Calculated properties

compound, symmetry, case, functional, remark, result
monoclinic zirconium oxide, -, "O self-interstitial (Oᵢ), net magnetization 1 μB (q = -1), 0 μB (q = -2)", DD-r2SCAN, "one charge is never the lowest (negative U); such barriers missed their lab check, and real ones can be far lower", classical capture barrier from the configuration-coordinate curves (electron capture at charge -1) 0.34 eV; Marcus capture barrier (electron capture at charge -1) 0.47 eV
wurtzite AlN, P63mc, "O on N's site next to Zr on Al's site, in its lowest form at each charge", DD-r2SCAN, not checked against measurements, "lowest principal value of the elastic dipole (positive if it expands the crystal) (charge +1, Fermi level at the valence band top) 10.4 eV; middle principal value of the elastic dipole (positive if it expands the crystal) (charge +1, Fermi level at the valence band top) 10.5 eV; highest principal value of the elastic dipole (positive if it expands the crystal) (charge +1, Fermi level at the valence band top) 12.8 eV"
MoF₆/wz-ZnO(10-10) (clean), -, "coverage 0.75 × 10¹⁴ cm⁻², molecular state", r2SCAN+rVV10, "not checked against measurements; at best metastable, as a reacted form is lower in r2SCAN+rVV10; a bond of the surface opens", adsorption energy (negative if bound) -2.34 eV
hafnium zirconate, "Pc, no. 7", "O vacancy defect next to a Mg-for-Hf substitution (VO–MgHf), O position, neighbour shell 2 Hf + 1 Zr averaging 2.11 Å, spin moment 0 μB at q = +2, 1 μB at q = +1", HISS, a lower electronic state was found; one charge is never the lowest (negative U); such values missed their lab check, vertical emission energy if radiative (electron capture at charge +2) 0.21 eV
interstitial-type O defect near the boundary of non-crystalline La₂O₃ on non-crystalline SiO₂, -, "host a-La₂O₃, depth from interface 1: 1.8 Å, bonded neighbors: 4 La at q = +2, 4 La at q = -2", HISS, one site in one model; a metastable level in HSE06; the defect moves or rebonds away from this site; not converged with the cell's size; its depth differs with its charge; the same calculation in HSE06 missed its lab check, transition level above valence band of amorphous La2O3 (+2/+1) 2.35 eV
TiSi₂O₆ glass, -, "one Cl2 molecule, lowest-energy interstitial site of one cell, centre 2.89 Å from the nearest pristine host atom, shortest contact with the host Cl···O 2.83 Å", r2SCAN+rVV10, "not checked against measurements; a learned potential made the glass; for the intact gas, which may also react with the glass", "solution energy (from the free gas, negative if bound) -0.63 eV; zero-point correction to the solution energy 0.03 eV"
missing N atom near the interface of amorphous Al₂O₃ with amorphous Si₃N₄, -, "z = 3.1 Å into a-Si₃N₄ (z = 0 at interface 2), bonding neighbors: 3 Si", r²SCAN, one site in one model; not converged with the cell's size; the same calculation in HSE06 missed its lab check, effective correlation energy U (charge 0) -0.67 eV
adsorbate-free Al(111), -, "band of the symmetric Al-Mo stretch of Mo bonded to four Al and four Cl (mixed with the motion of the slab's own bonds; Al-Cl stretch of Cl bonded to Al and Mo; one mode per cell) at the reacting site before the step MoCl4* → MoCl3* + Cl* (earlier: MoCl5 dissociates at its bond to Cl), simulation cell of 1.1 nm²", r2SCAN+rVV10, not checked against measurements, "infrared intensity (per cell, field normal to the surface) 1.3 km/mol"
iron on the indium site with added hydrogen near the interface of a-HfO₂ on a-In₂O₃, -, 3.0 Å into the a-In₂O₃ from interface 1, TASK, one site in one model; a metastable level in HSE06; the glass itself may hold the carrier; includes a wider rearrangement of the stack; involves a charge at which the stack's own anions bond to each other; not checked against measurements, transition level above valence band of amorphous In2O3 (+3/+2) 0.75 eV
Al₂O₃-on-GaN heterostructure with (0001) substrate orientation, -, O atom (bonded to 3 Al at 1.75 to 1.92 Å; 2.6 Å from the defect's centre; 2.8 Å into the amorphous Al2O3 from the interface at the Ga face (0001) of GaN) at an O vacancy with added 2 F (charge 0; 0.7 Å into the amorphous Al2O3 from the interface at the Ga face (0001) of GaN) in a stack, HSE06 ΔSCF, atoms' shifts narrowly missed their lab check; one small model of the interface; the glass has partly ordered, core-level O 1s binding-energy shift (relative to the same atom without the defect) -0.45 eV
isolated Au adatom on Ti(0001) at an A step (square microfacet), -, -, transition-state theory on RPBE with PBEsol's prefactor, the same calculation in r2SCAN+rVV10 missed its lab check on barriers, rate per path of hopping along the step's foot (25 °C) 6.6e+07 s⁻¹; rate per path of hopping along the step's foot (100 °C) 5e+08 s⁻¹; rate per path of hopping along the step's foot (250 °C) 5.1e+09 s⁻¹; rate per path of hopping along the step's foot (400 °C) 1.8e+10 s⁻¹
V_O near the amorphous-Al₂O₃/ZnO(11-20) interface, -, "3.8 Å into the ZnO from interface 1, total charge +2, reaction: H in the O vacancy + H on a nearby anion → the vacancy + H2", HSE06 + transition-state theory with a kT/h prefactor, one path at one site in one model; not checked against measurements, log10 of the zero-point-corrected forward rate per second (at 125 °C) -13.7; log10 of the zero-point-corrected forward rate per second (at 400 °C) -2.6; log10 of the zero-point-corrected reverse rate per second (at 125 °C) 6.4; log10 of the zero-point-corrected reverse rate per second (at 400 °C) 9.3